Calculated properties

the reaction Ir(cod)(Cp)* → Ir(cyclo[CCH2CH2CHCHCH2CH2CH])(Cp)* + H* on Ir(211) precovered with 7.7 NH per nm², 1.82 nm² cell, cod: 1,5-cyclooctadiene; RPBE//rev-vdW-DF2 (remark: the clean surface was searched harder than the layer; it binds differently on the clean surface; the top lies below the separated reactants or products); energy of the transition state less that on the clean surface, both relative to the gas 2.24 eV
the reaction Al(CH3)3* → Al(CH3)2* + CH3* on Al/Ni-terminated NiAl(110) precovered with 3.0 (EtCp) per nm², 1.64 nm² cell; optB88-vdW//rev-vdW-DF2 (remark: the same calculation in rev-vdW-DF2 missed its lab check on clean surfaces' barriers; the saddle has no imaginary mode on a rigid slab; the layer rearranges into a higher form than its reference, and a lower one may exist; it binds differently on the clean surface; the clean surface's cell may differ in width; the top lies below the separated reactants or products); energy of the transition state less that on the clean surface, both relative to the gas 0.49 eV
N2H4(a) → NH2NH(a) + H(a) on Ru(0001) precovered with 1.3 2,4-dimethylpentadienyl/nm², 1.59 nm² cell, dmpd: 2,4-dimethylpentadienyl; rev-vdW-DF2 (remark: this method missed its lab check on clean surfaces' barriers; the clean surface's cell may differ in width); energy of the transition state less that on the clean surface, both relative to the gas 0.27 eV
HI* → H* + I* on mixed Al/Sc-terminated Al3Sc(111), I-precovered at 6.0 per nm², in-plane cell area 1.16 nm²; optB88-vdW//rev-vdW-DF2 (remark: the same calculation in rev-vdW-DF2 missed its lab check on clean surfaces' barriers; it binds differently on the clean surface; the clean surface's value is doubtful); energy of the transition state less that on the clean surface, both relative to the gas 0.39 eV
reaction Co(Me-amd)2* → Co(CH3NC(CH3)NCH2)(Me-amd)* + H* on Co/Si-terminated CoSi(100) precovered with 14.1 Si per nm², 1.56 nm² cell, Me-amd: N,N'-dimethylacetamidinate; optB88-vdW//rev-vdW-DF2 (remark: the same calculation in rev-vdW-DF2 missed its lab check on clean surfaces' barriers; the surface itself rearranges; the clean surface was searched harder than the layer; it binds differently on the clean surface); energy of the transition state less that on the clean surface, both relative to the gas 1.23 eV
reaction Ti(N(CH3)2)3(Cp)* → Ti(N(CH3)2)2(Cp)* + N(CH3)2* on Si-terminated C54-TiSi2(111) precovered with 17.6 Ti per nm², in-plane cell area 1.82 nm²; r2SCAN+rVV10//rev-vdW-DF2 (remark: the same calculation in rev-vdW-DF2 missed its lab check on clean surfaces' barriers; the surface itself rearranges; it binds differently on the clean surface); energy of the transition state less that on the clean surface, both relative to the gas -2.58 eV
the reaction SiH3CH3* → SiH2CH3* + H* on Si-terminated CoSi2(111) precovered with 0.7 iPr-dad per nm², 1.49 nm² cell, iPr-dad: 1,4-diisopropyl-1,4-diazabutadiene; r2SCAN+rVV10//rev-vdW-DF2 (remark: the same calculation in rev-vdW-DF2 missed its lab check on clean surfaces' barriers; DFT didn't follow the whole path; an earlier saddle may be higher; the clean surface's cell may differ in width; the top lies below the separated reactants or products); energy of the transition state less that on the clean surface, both relative to the gas -0.53 eV
the reaction SiHCl3* → SiCl3* + H* on Si-terminated MnP-type RhSi(011) (axes b < a < c) precovered with 3.8 CH2CHCH2 per nm², 1.58 nm² cell; RPBE//rev-vdW-DF2 (remark: the layer has a lower arrangement that the search missed; the layer rearranges into a higher form than its reference, and a lower one may exist; it binds differently on the clean surface; further bonds break past the saddle); energy of the transition state less that on the clean surface, both relative to the gas 0.14 eV
elementary step CH3CH2I* → CH2CH2I* + H* on CO-covered Mo(110) with 10.7 preadsorbed CO per nm², in-plane cell area 1.12 nm²; RPBE//rev-vdW-DF2 (remark: the barrier may be too high, as the path starts above the reactants' lowest state; the clean surface's value is doubtful; further bonds break past the saddle; the top lies below the separated reactants or products); energy of the transition state less that on the clean surface, both relative to the gas 3.43 eV
reaction Rh(EtCp)(CO)2* + O* → Rh(cyclo[C(CHCH3)CHCHCHCH])(CO)2* + OH* on Rh(111) precovered with 7.6 O per nm², in-plane cell area 1.57 nm²; r2SCAN+rVV10//rev-vdW-DF2 (remark: the same calculation in rev-vdW-DF2 missed its lab check on clean surfaces' barriers; the layer has a lower arrangement that the search missed; the layer rearranges into a higher form than its reference, and a lower one may exist; the search may have missed a lower arrangement of the layer; the slab's lower magnetic state isn't used; the clean surface's cell may differ in width); energy of the transition state less that on the clean surface, both relative to the gas 1.46 eV
reaction Cu(hfac)(vtms)* → Cu(hfac)* + vtms* on Al-terminated θ-CuAl2(001) precovered with 21.9 Cu per nm², 1.83 nm² cell, hfac: hexafluoroacetylacetonate, vtms: vinyltrimethylsilane, SiC5H12; r2SCAN+rVV10//rev-vdW-DF2 (remark: the same calculation in rev-vdW-DF2 missed its lab check on clean surfaces' barriers; the surface itself rearranges; counts from the reactant's rearranged layer; the layer is metastable; it binds differently on the clean surface; the clean surface's value is doubtful); energy of the transition state less that on the clean surface, both relative to the gas -0.27 eV
the reaction TiCpCl3* → TiCl3* + (Cp)* on Al-terminated γ-TiAl(110) precovered with 5.8 C2H5 per nm², 1.37 nm² cell; r2SCAN+rVV10//rev-vdW-DF2 (remark: the same calculation in rev-vdW-DF2 missed its lab check on clean surfaces' barriers; the surface itself rearranges; the energy of spin polarization is rev-vdW-DF2's; the layer rearranges into a higher form than its reference, and a lower one may exist; may include a further rebuilding of the surface; only an estimate, as no saddle converged; the slab's lower magnetic state isn't used; it binds differently on the clean surface; the clean surface's value is doubtful); energy of the transition state less that on the clean surface, both relative to the gas 3.25 eV